Calculated properties

Calculations on La6CuZn5 [Immm] with r2SCAN meta-GGA yield an energy of formation of -0.29 eV per atom.
With r²SCAN+rVV10, we obtain for C16H13N3O5S [P-1] an energy of formation of -0.18 eV per atom.
With r2SCAN meta-GGA, we obtain for YNiPt [P-62m] an energy of formation of -0.81 eV per atom.
With r2SCAN meta-GGA, we obtain for Rb3Ac2PuO6 [C2/m] an energy of formation of -2.71 eV per atom.
Calculations on Ni15Zn4Ga [P4/mmm] with r2SCAN meta-GGA yield an energy of formation of -0.14 eV per atom.
With r²SCAN+rVV10, we obtain for Cs3Nd2ErS6 [C2/m] an energy of formation of -2.14 eV per atom.
Calculations on HoNiSn [Pnma] with r2SCAN meta-GGA yield an energy of formation of -0.71 eV per atom.
With r2SCAN meta-GGA, we obtain for YNi3Ga2 [P6/mmm] an energy of formation of -0.55 eV per atom.
Calculations on Fe3Sb(PO4)4 [Pm] with r²SCAN+U yield an energy of formation of -2.10 eV per atom.
Calculations on ordered SbOBr0.5Cl0.5 [P4mm] with r²SCAN+rVV10 yield an energy of formation of -1.21 eV per atom.
With r2SCAN meta-GGA, we obtain for ScCo2Ge4 [Pnma] an energy of formation of -0.30 eV per atom.
Calculations on BaYCoMnO5 [Cm] with r²SCAN+U yield an energy of formation of -2.62 eV per atom.
Calculations on CeAm2TaO6 [P2_1/c] with r²SCAN+U yield an energy of formation of -3.34 eV per atom.
With r²SCAN+U, we obtain for Fe5O3F7 [C2] an energy of formation of -2.24 eV per atom.
Calculations on CuV4Te8 [F-43m] with r²SCAN+rVV10 yield an energy of formation of -0.46 eV per atom.
Calculations on Au3Sn2 [Fdd2] with r2SCAN meta-GGA yield an energy of formation of -0.04 eV per atom.
With r2SCAN meta-GGA, we obtain for KBiP4O12 [P2_1/c] an energy of formation of -2.26 eV per atom.
Calculations on SrMgNi(PO4)2 [P-1] with r²SCAN+U yield an energy of formation of -2.74 eV per atom.
Calculations on Na2PbUCl8 [P2/m] with r²SCAN+U yield an energy of formation of -1.88 eV per atom.
With r2SCAN meta-GGA, we obtain for TaNiGe [P4/nmm] an energy of formation of -0.40 eV per atom.
With r²SCAN+rVV10, we obtain for ordered Cs0.4Li0.6Br [C2/m] an energy of formation of -1.86 eV per atom.
With r²SCAN+rVV10, we obtain for NaBa4P3O [I4/mcm] an energy of formation of -1.53 eV per atom.
With r²SCAN+U, we obtain for MgCrSi2O6 [Pbca] an energy of formation of -2.87 eV per atom.
Calculations on SrTcO4I [C2/m] with r²SCAN+rVV10 yield an energy of formation of -1.94 eV per atom.
Calculations on Zr2PdIn [P4/mmm] with r2SCAN meta-GGA yield an energy of formation of -0.50 eV per atom.
Calculations on YZnAl4 [Cmcm] with r2SCAN meta-GGA yield an energy of formation of -0.26 eV per atom.
With r2SCAN meta-GGA, we obtain for Cs3Sr4F12 [Im-3] an energy of formation of -3.50 eV per atom.
With r2SCAN meta-GGA, we obtain for Tm6Ni2Sn [Immm] an energy of formation of -0.46 eV per atom.
Calculations on ordered Ba0.5Sr3.5MnTi3O12 [Amm2] with r²SCAN+U yield an energy of formation of -3.22 eV per atom.
With r²SCAN+rVV10, we obtain for Cs2HgPuCl6 [Pmmn] an energy of formation of -2.01 eV per atom.
With r²SCAN+rVV10, we obtain for Cs3Mg2GeBr9 [P-3m1] an energy of formation of -1.65 eV per atom.
Calculations on Ca2Cu4Ga3Si [P-4m2] with r2SCAN meta-GGA yield an energy of formation of -0.33 eV per atom.